First-principles data

α-zirconium monosilicide (Pnma, orthorhombic) / hybrid DFT (HSE06) / calculated band gap 0.00 eV; vs measured: band gap = 0 eV (B27, metallic, no gap)
MnB2GeO6 (R-3), spins ferromagnetic / PBEsol+U / calculated band gap 3.56 eV
C7H4F2Se (P2_1/m, monoclinic) / PBEsol+D3(BJ) / calculated band gap 1.12 eV
InOBr (indium oxybromide) (Pmmn, orthorhombic) / GW (G0W0 from PBEsol) / calculated band gap 3.61 eV
Hf2ZrO (Cc, monoclinic), (001)-plane biaxial strain: +1%, cell clamped out of plane / v2-sregTM / calculated band gap 0.00 eV
Mg4ZnS5 (R3m), +1.5% uniaxial strain along [11-20] / HSE03 / calculated band gap 3.58 eV
Ir4Pt6Ni2CuAu3 (P1), at 1.5 GPa / hybrid DFT (HSE06) / calculated band gap 0.00 eV
Ni7Ag (Fm-3m), on the lattice of Cu7Ag / HSE12 / calculated band gap 0.00 eV
YIrGe2 (Cmcm, orthorhombic), under 3 GPa pressure / DFT (PBEsol) / calculated band gap 0.00 eV
Bi2Se3 (bismuth selenide) (P-42_1c, tetragonal) / sX-LDA / calculated band gap 1.10 eV; vs measured: Bi2Se3 (tetradymite, R-3m): band gap = 0.27 eV (298 K)
TaTi2Se6 (C2/m, monoclinic), under biaxial strain of -2.4% in the (001) plane / HSEsol / calculated band gap 0.00 eV
Hf7W6O30 (P3, trigonal) / hybrid DFT (HSE06) / calculated band gap 0.00 eV
PbS2 (lead(IV) sulfide) (P6_3mc, hexagonal), lattice parameters set to SnS2 values / hybrid DFT (HSE06) / calculated band gap 0.77 eV
Cs2KRbSe6 (Cm, monoclinic) / PBE0 / calculated band gap 2.41 eV
AgAu2PSe4 (I-42m, tetragonal) / DFT (r2SCAN) / calculated band gap 0.00 eV
In5AlP3Sb3 (P3m1, trigonal) / HSEsol / calculated band gap 0.00 eV